KLiSeO4 [Imm2, no. 44], Imm2 order by r²SCAN (remark: doubtful: a missing or small moment may come from starting with too little spin, or none) → calculated energy band gap 0.0 eV
ZrW3O8 [Cm, no. 8], on the lattice of ZrTi3O8 by HSE06 → calculated energy band gap 0.0 eV